First-principles data

We ran transition-state theory on r2SCAN+rVV10 on the reaction N-H* + PH2(tBu) → N-PH2* + isobutane (PH2(tBu) = (tert-butyl)phosphine) on amorphous Si3N4 surface with 4.3 NH2 nm⁻² and 4.3 NH nm⁻² (A = 1.16 nm², P = 10 Pa) (remark: this method missed its lab check on sticking probabilities; its edge-sharing tetrahedra may be unusually reactive; one patch of a glass that a learned potential made; the slab has a lower form; with estimated vibrations) and found that its log10(net TOF / s⁻¹) at 150 °C, without competing reactions is -28.7, its log10(net TOF / s⁻¹) at 250 °C, without competing reactions is -23.4, its log10(net TOF / s⁻¹) at 350 °C, without competing reactions is -19.7 and its log10(net TOF / s⁻¹) at 450 °C, without competing reactions is -17.1.